First-principles data

MnFeGaO4 (Imma) | Boltzmann equation in r2SCAN+U | coherence fraction κC/κL at 300 K (r2SCAN+U, BTE) 2.89 % | mode-averaged phonon linewidth normalized by frequency at 300 K in r2SCAN with a Hubbard U correction 2.0 %
Hg2TeO5 (Pna21) | a photodiode's simulation (drift-diffusion, with HSE06's gap and AMSET on r2SCAN's bands) | QE at 248 nm 100 %
Al2Ge2O7 (P21/c) | HSE | computed band gap 5.46 eV
L12 Cu3Au | r²SCAN | computed band gap 0.00 eV; vs experiment: band gap = 0 eV (a metal, no gap)
chalcopyrite LiAlTe2 | G0W0 with spin-orbit coupling | computed band gap 3.53 eV
Li2CdGeO4 (Pmn21) | HSE | E_form -1.83 eV atom⁻¹
V2N (Pnnm) | r²SCAN | magnetization M 0.00 μB per atom
In4As3S (I-42m) | r2SCAN+rVV10 | magnetization M 0.00 μB per atom
B33 ZrAl | r2SCAN+rVV10 | mass per unit volume 5.03 g/cm^3 | energy above the lowest-energy combination of other phases 25 meV atom⁻¹ | E_coh 5.38 eV atom⁻¹ | DOS at EF 0.58 per eV per atom; vs experiment: density = 5.02 g/cm³ (X-ray density, Guinier X-ray diffraction)
Ba2SrUO6 (Fm-3m) | r²SCAN | mean atomic volume 17.7 Å³ per atom
BaSn2 (P-3m1) | r²SCAN | bulk modulus K 37 GPa
Ag2MgMnO4 (P2/m) | Boltzmann equation in r2SCAN | ratio of coherence conductivity κc to total lattice thermal conductivity κL at 300 K (BTE with the r2SCAN functional) 0.94 % | mean fractional phonon linewidth ⟨Γ/ω⟩ at T = 300 K from r²SCAN 0.8 %